First-principles data

Q: What does r²SCAN give for Y$_2$PtGe$_2$ (yttrium platinum germanide) in #12?
A: The magnetic moment is 0.06 μB per atom.

Q: What does r2SCAN+U give for CoMnAlO$_4$ (cobalt manganese aluminum oxide) in #91?
A: The magnetic moment is 0.00 μB per atom.

Task: estimate the r2SCAN+rVV10 result for Na$_2$MnPa$_2$Se$_6$ (sodium manganese protactinium selenide) in #12.
Answer: magnetic moment 0.00 μB per atom

Task: estimate the r²SCAN result for Ti5Pd6Sn in Immm.
Answer: magnetic moment 0.42 μB per atom

Q: What does r2SCAN+U give for Cu$_8$Fe$_2$O$_5$(PO$_4$)$_4$ in #12?
A: The magnetic moment is 0.00 μB per atom.

Q: What does r2SCAN+rVV10 give for Na$_2$LiNpI$_6$ (sodium lithium neptunium iodide) in #146?
A: The magnetic moment is 0.40 μB per atom.

Q: What does r2SCAN+U give for K$_2$TlNpBr$_6$ (potassium thallium neptunium bromide) in #14?
A: The magnetic moment is 0.40 μB per atom.

Task: estimate the r2SCAN+rVV10 result for RbNpCl$_6$ (rubidium neptunium chloride) in #163.
Answer: magnetic moment 0.00 μB per atom